Simulation summary

LC-ωPBE-D3(BJ)/SMD//B3LYP-D4 predicts that the aqueous cleavage of the In-O bond of In(OH)2(H2O)-OZn(OH)(H2O)2 (a cluster model of an oxide of In, Ga, Zn or Sn, such as IGZO or ITO) by acid hydrolysis with H3O⁺ (with 3 extra water molecules treated explicitly, 1 mol L⁻¹ etchant, via hydrolysis) (remark: this method missed its lab check; includes the metal's uptake of water; the metal may hold too few waters; forms with a further bridge, which can be much lower, were left out) has a free energy of the pre-reaction complex with respect to the isolated reactants at 25 °C of -42.9 kJ/mol, a transition-state Gibbs energy measured from the separated reactants, for breaking of the In-O bond and transfer of H, 25 °C of -9.2 kJ/mol and a Gibbs free energy change from the separated reactants to the product complex at 25 °C of -35.2 kJ/mol.

rev-vdW-DF2 predicts that Rh(C2H4)2(acac) adsorbed on Rh(211) precovered with 1.7 acac per nm² (1.78 nm² cell, acac: acetylacetonate) (remark: this method missed its lab check on clean surfaces) has an E_ads (negative if bound) of -1.38 eV.

DFT-r2SCAN predicts that a Ga atom (with a share of the trapped electrons; neighbours O at 1.88, 1.90, 2.05 and 2.14 Å; nearest metal Ga at 2.44 Å; 3.93 Å from the defect) at an O vacancy holding one H (charge -1; as H on metal; the missing O was bonded to 1 In, 2 Ga and 1 Zn; nearest metals Ga at 1.7 Å, Zn at 2.1 Å, In at 2.3 Å, Ga at 2.6 Å and Ga at 3.4 Å) in amorphous In-Ga-Zn-O (In:Ga:Zn = 1:4:1) (remark: a learned potential made the glass; metals trap two of the electrons, and in HSE06 such forms are almost never as stable as charge +1; includes a lasting rearrangement of the glass) has an additional s electron count in the atom's sphere compared with its defect-free value of 0.12.

PBEsol on HSE06 geometries predicts that a Si substitutional on B next to a Mg substitutional on B in hexagonal BN (at the measured lattice, charge +1, spin 1/2, about C1 symmetry, nucleus: Mg with 4 N at 1.92 to 2.19 Å, part of the defect, 2.0 Å from the atom with the most spin) has a ²⁵Mg quadrupolar coupling constant CQ of 9.66 MHz and a N↑ − N↓ in the atom's Voronoi cell of 0.006 electrons.

DD-PBE0 on HSE06 geometries gives a Zn substitutional on Al next to a Mg substitutional on Al in alpha-Al2O3 (space group R-3c, #167) (charge 0, spin 1, about C1 symmetry, nucleus: O with 3 Al at 1.87 to 2.00 Å and 1 Zn at 2.05 Å, 2.63 Å from the atom with the most spin) (remark: the sign means little, as η is near 1) a CQ(¹⁷O) of -2.79 MHz.

r2SCAN+rVV10 with HSE06 band edges gives Ge on Se's site in rock-salt PbSe (space group Fm-3m) (in the growth that favours it most, with chemical potentials relative to the elements of 0 eV for Ge and -1.33 eV for Se) (remark: not checked against measurements) an E_form at the VBM (q = -1) of 2.10 eV, an E_form at the VBM (q = -2) of 2.16 eV and a formation energy with the Fermi level at midgap of 1.44 eV.

HSE06 + transition-state theory with r2SCAN prefactors gives F on O's site in amorphous In-Ga-Zn oxide (In:Ga:Zn = 1:1:2) (mean over sites) (remark: a learned potential made the glass; not checked against measurements; a lower hop is often missed; one hop doesn't show how mobile it is) a log10 of the lowest-barrier F jump rate, s⁻¹, charge state +1, T = 100 °C of -9.0, a log10 of the lowest-barrier F jump rate, s⁻¹, charge state +1, T = 250 °C of -2.6 and a log10 of the lowest-barrier F jump rate, s⁻¹, charge state +1, T = 400 °C of 0.9.

r2SCAN+rVV10 gives a polar o-phase (Pca21) Hf0.5Zr0.5O2 (111) layer between two grounded Ir (111) contacts (6 cation planes thick, ordered alloy, fcc Ir strained to fit the film, abrupt single-domain model, polarization counted from cubic fluorite, polarized from bottom to top, with one O vacancy just above cation plane 4 from the bottom (by its place in the cubic fluorite), on a site that is fourfold in the bulk, one per 45 Å², neutral cell, planes counted from the interface that the polarization points away from) (remark: not checked against measurements) a local density of states at the Fermi energy in cation plane 1 of 0.057 per eV per cation, a local density of states at the Fermi energy in cation plane 2 of 0.0044 per eV per cation, a local density of states at the Fermi energy in cation plane 3 of 0.036 per eV per cation, a local density of states at the Fermi energy in cation plane 4 of 0.41 per eV per cation, a local density of states at the Fermi energy in cation plane 5 of 0.15 per eV per cation and a local density of states at the Fermi energy in cation plane 6 of 0.084 per eV per cation.

LAK on r2SCAN geometries predicts that an O atom (bonded to 2 In and 1 Ga; 2.82 Å from the defect) at an O vacancy holding one H (charge +1; as H on metal; the missing O was bonded to 2 In, 1 Ga and 1 Zn; nearest metals In at 2.0 Å, Zn at 2.1 Å, In at 2.4 Å, Ga at 3.0 Å and Ga at 3.3 Å) in amorphous In-Ga-Zn-O (In:Ga:Zn = 1:3:2) (remark: such values missed their lab check; a learned potential made the glass) has a ¹⁷O NMR quadrupolar coupling parameter C_Q of 4.80 MHz.

r2SCAN+rVV10 gives 1L MgCl2 sliding on 1L PtS2 in parallel orientation from AbC-AbC to AbC-BcA stacking (sites labeled bottom to top, uppercase for anions and lowercase for cations, strained to the same lattice parameter) (remark: not checked against measurements) a lattice parameter of 3.554 angstrom, a biaxial lattice strain on PtS2 of 0.75 %, a biaxial lattice strain on MgCl2 of -1.63 %, a change in the electrostatic potential step (top vacuum minus bottom vacuum) of -66.6 mV, a magnitude of ΔP_2D/2 on switching (out-of-plane dipole per unit area) of 0.295 pC/m and an interlayer binding energy (in AbC BcA stacking) of 13.75 meV/Å².

DFT-HSE06 predicts that antisite In on the P sublattice in zinc-blende InP (space group F-43m, #216) (charge 0, spin 1, about C3v symmetry, nucleus: In with 4 P at 2.55 to 2.56 Å, 6.48 Å from the atom with the most spin, mean of 6 alike) (remark: the isotropic part lacks core polarization) has a Fermi contact hyperfine parameter a of ¹¹⁵In of 26.5 MHz and an anisotropic ¹¹⁵In hyperfine interaction constant b (A∥ = a + 2b) of 3.72 MHz.

harmonic transition-state theory on r2SCAN+rVV10//rev-vdW-DF2 predicts that the reaction Al(CH3)3* → Al(CH3)2* + CH3* on Al/Ni-terminated NiAl(110) precovered with 3.0 (EtCp) per nm² (periodic surface cell of 1.64 square nanometres) (remark: the same calculation in rev-vdW-DF2 missed its lab check on clean surfaces' barriers; the saddle has no imaginary mode on a rigid slab; the layer rearranges into a higher form than its reference, and a lower one may exist; any barrier to entering the layer is left out) has a log10 of the reactive sticking probability at 300 °C, assuming no blocking by the layer of -8.7.